Computed values

Task: estimate the band alignment in G0W0 (on r²SCAN's bands) result for the (11-20) surface plane of lithium lead iodide (space group P3m1).
Answer: ionisation energy of the most stable surface (G₀W₀) 7.44 eV and G0W0 electron affinity 3.95 eV

Task: estimate the band alignment in G0W0 (on r²SCAN's bands) result for the (0001) surface plane of hexagonal boron nitride.
Answer: ionisation energy of the most stable surface (G₀W₀) 7.29 eV and G0W0 electron affinity 0.97 eV
As measured, BN (cubic, F-43m) has an electron affinity of -0.3 eV.

Task: estimate the band alignment in G0W0 (on r²SCAN's bands) result for the (100) surface plane of gallium antimonate (space group I41md).
Answer: ionisation energy of the most stable surface (G₀W₀) 9.59 eV and G0W0 electron affinity 6.08 eV

Q: What does band alignment in G0W0 (on r²SCAN's bands) give for the (001) surface plane of HfNF (space group Fmmm)?
A: The ionisation energy of the most stable surface (G₀W₀) is 8.65 eV and the G0W0 electron affinity is 5.35 eV.